Mg₂SiSe₄ (No. 121); r²SCAN (remark: signs depend on the cell's orientation); second-order non-linear optical coefficient d14 8.10 pm/V
Na₆ZnS₄ (No. 186); r²SCAN (remark: signs depend on the cell's orientation); second-order non-linear optical coefficient d33 5.05 pm/V; second-order non-linear optical coefficient d31 -1.10 pm/V
BaNb₂F₁₂ (No. 1); r²SCAN (remark: signs depend on the cell's orientation); second-order non-linear optical coefficient d31 0.07 pm/V; second-order non-linear optical coefficient d11 0.07 pm/V; second-order non-linear optical coefficient d12 -0.04 pm/V; second-order non-linear optical coefficient d14 -0.02 pm/V
Sr₃CaHf₄O₁₂ (No. 6); r²SCAN (remark: signs depend on the cell's orientation); second-order non-linear optical coefficient d11 0.50 pm/V; second-order non-linear optical coefficient d12 -0.23 pm/V; second-order non-linear optical coefficient d13 -0.18 pm/V; second-order non-linear optical coefficient d32 0.16 pm/V; second-order non-linear optical coefficient d33 -0.02 pm/V; second-order non-linear optical coefficient d31 0.02 pm/V